1. Fe in Im3̄m, N bound to a monovacancy, ferromagnetic, N next to 5 Fe: PBEsol on rescaled RPBE geometries (remark: not checked against measurements) binding energy of interstitial nitrogen to the vacancy excluding ZPE (positive for attraction) 1.19 eV, ZPE-corrected binding energy E_b between interstitial N and the vacancy (RPBE ZPE, positive when binding is favourable) 1.19 eV
2. OsAl in Pm3̄m, N bound to the Os vacancy, N next to 2 Al and 3 Os: RPBE on rescaled r²SCAN geometries (remark: not checked against measurements) binding energy of interstitial nitrogen to the vacancy excluding ZPE (positive for attraction) 0.68 eV, trapping energy of interstitial nitrogen at the vacancy (positive if trapping is favourable, including r2SCAN zero-point energy) 0.68 eV
3. TiAl in P4/mmm, N bound to the Al vacancy, N next to 1 Al and 4 Ti: RPBE on rescaled r²SCAN geometries (remark: not checked against measurements; run without spin, though r2SCAN would give the crystal moments) binding energy of interstitial nitrogen to the vacancy excluding ZPE (positive for attraction) 0.74 eV, trapping energy of interstitial nitrogen at the vacancy (positive if trapping is favourable, including r2SCAN zero-point energy) 0.74 eV
4. TaC in Fm3̄m, N bound to the Ta vacancy, N next to 5 Ta, host C displaced off the lattice sites: r²SCAN (remark: not checked against measurements) binding energy of interstitial nitrogen to the vacancy excluding ZPE (positive for attraction) 2.65 eV, interstitial N–vacancy binding energy including zero-point energy (positive = attractive) 2.70 eV